{"compound": "HCHO on F-precovered Ru(0001) (11.8 F/nm²)", "system": "1.02 nm² surface supercell", "method": "rev-vdW-DF2", "net Bader charge of the adsorbate [e]": 0.17, "work function change upon adsorption, ΔΦ [eV]": -0.83, "highest harmonic vibrational frequency of the adsorbate [cm⁻¹]": 3065}
{"compound": "ZnO(0001) (wurtzite, hydroxylated, bridging OH 5.6/nm²)", "system": "band of the Mo-O stretch of OH bonded to Mo and Zn (mixed with the skeletal bend at Zn bonded to four O; one mode per cell) at the reacting site after the step O-H* + MoO2Cl2 → O-MoO2Cl* + HCl, 1.1 nm² supercell", "method": "r2SCAN+rVV10", "remark": "the slab has an unscreened polarization field; the product may have lower forms", "d_avg of the bonds involved in the stretching mode [Å]": 2.041, "longitudinal Cartesian force constant between the bonded atoms [eV/Å²]": 8.6, "band composition (share of the assigned motion) [%]": 58}